vdW-DF-C09 run on In8Ge3 (space group C2/m) finished: computed band gap E_g = 0.00 eV
r2SCAN+D4 run on C10H24Cu2N4O8 (space group P-1), at 0.5 GPa (remark: not the ground state) finished: net magnetic moment μ = 0.04 Bohr magnetons per atom